Computed values

When C2H10BN [P21/c] (at 1.5 gigapascals) is calculated with rVV10, the mean atomic volume is 7.3 Å³ per atom.
When CaLaTe4Y2 [P2/m] (under uniaxial strain of +1.6% in the [001] direction) is calculated with BEEF-vdW, the mean atomic volume is 31.8 Å³ per atom.
We ran PBEsol on Ba2Fe2LiN3 [C2/c] and found that its mean atomic volume is 16.1 Å³ per atom.
We ran PBEsol on Co3Ni4 [I4/mmm] (+0.8% uniaxial strain along [001]) and found that its mean atomic volume is 10.4 Å³ per atom.
We ran HSE06 on CdLi2SiTe4 [I-42m] and found that its mean atomic volume is 30.5 Å³ per atom.
We ran SevenNet-l3i5 (machine-learned potential) on TaIr3Ga2 [P4/mmm] (at 5 GPa) and found that its mean atomic volume is 14.9 Å³ per atom.
We ran GFN1-xTB (tight binding) on Al3As5Ga2 [Cm] and found that its mean atomic volume is 22.6 Å³ per atom.
When AlBa4Sn8TlZn6 [I-42m] is calculated with PBEsol, the mean atomic volume is 25.7 Å³ per atom.